Calculated properties

When interstitial N near the interface of amorphous HfO2 on amorphous In3GaZn2O8 (0.6 Å into the amorphous In3GaZn2O8 from interface 2, bonded to 2 O at charge +3, bonded to 2 Hf + 1 In + 1 O at charge -1) is calculated with HSE06 (remark: one site in one model; one charge is only metastable; the glass itself may hold the carrier; includes a wider rearrangement of the stack; this method missed its lab check), the thermodynamic transition level ε(0/-1) relative to the valence band maximum of amorphous In3GaZn2O8 is 2.54 eV, the (0/-1) charge transition level below the CBM of amorphous In3GaZn2O8 is -0.28 eV, the thermodynamic transition level ε(0/-1) relative to the valence band maximum of amorphous HfO2 is 2.53 eV and the (0/-1) charge transition level below the CBM of amorphous HfO2 is 3.03 eV.